First-principles data

Crystal  System  Functional  Remark  0 K thermochemical limit for the reaction [eV]
gas-phase fragmentation of GaCl₂(OCH₂CF₃) into separated OCH₂CF₃⁺ (isomerized) and GaCl₂⁻ ions by inelastic electron scattering  -  B2GP-PLYP-D3(BJ)//ωB97X-D3(BJ)  not checked against measurements  8.63
gas-phase dissociative electron attachment e⁻ + Ru(MeCp)(NH2) → Ru(MeCp)⁻ + NH2  -  ωB97M-V//ωB97X-D3(BJ)  not checked against measurements; a ground state's spin is unsure  3.58
the gas-phase dissociative electron attachment e⁻ + TaHF4 → TaF4 + H⁻  -  B2GP-PLYP-D3(BJ)//ωB97X-D3(BJ)  not checked against measurements  2.36
electron-attachment-induced cleavage of vapor-phase CH₂Cl into neutral CH₂ and the atomic chlorine anion  -  ωB97M-V//ωB97X-D3(BJ)  not checked against measurements  0.52
the gas-phase ion-pair formation e⁻ + AlMe2(SMe) → AlMe2⁺ + SMe⁻ + e⁻  -  ωB97M-V//ωB97X-D3(BJ)  not checked against measurements  8.20
gas-phase ion-pair formation e⁻ + Ta(NtBu)F2 → TaF2⁻ + NtBu⁺ (rearranged) + e⁻  -  r²SCAN-D4//ωB97X-D3(BJ)  not checked against measurements; a ground state's spin is unsure  10.71
the gas-phase dissociative electron attachment e⁻ + Ir(NMe2)2 → Ir(NMe2)⁻ + NMe2  -  PBE0-D3(BJ)//ωB97X-D3(BJ)  not checked against measurements  2.52
gas-phase dissociative ionization e⁻ + AsEt2 → AsEt + C2H5⁺ + 2 e⁻  -  CCSD(T)//ωB97X-D3(BJ)  not checked against measurements  10.49
gas-phase ion-pair formation e⁻ + GaHMe → GaH⁺ + CH3⁻ + e⁻  -  ωB97M-V//ωB97X-D3(BJ)  not checked against measurements  9.83
gas-phase dissociative ionization e⁻ + nPrCOOH → nPr + HOCO⁺ + 2 e⁻  parent molecule: butyric acid  r²SCAN-D4//ωB97X-D3(BJ)  -  11.83
the gas-phase ion-pair formation e⁻ + Si(NH2)(OMe)2 → Si(OMe)2⁺ + NH2⁻ + e⁻  -  PBE0-D3(BJ)//ωB97X-D3(BJ)  not checked against measurements  10.41
the gas-phase dissociative ionization e⁻ + OsCl → Os + Cl⁺ + 2 e⁻  -  r²SCAN-D4//ωB97X-D3(BJ)  not checked against measurements; includes a large, rough spin-orbit shift  16.99
electron-attachment-induced cleavage of vapor-phase IrF₂ into neutral IrF and the atomic fluorine anion  -  ωB97M-V//ωB97X-D3(BJ)  not checked against measurements  1.58
gas-phase dissociative attachment (e + SiF(OH) → OH⁻ + SiF)  -  r²SCAN-D4//ωB97X-D3(BJ)  not checked against measurements  3.75
the gas-phase dissociative ionization e⁻ + COCl2 → CCl2 + O⁺ + 2 e⁻  -  B2GP-PLYP-D3(BJ)//ωB97X-D3(BJ)  not checked against measurements  20.83
the gas-phase dissociative ionization e⁻ + SnMeF2 → SnF2 + CH3⁺ + 2 e⁻  -  PBE0-D3(BJ)//ωB97X-D3(BJ)  not checked against measurements  10.80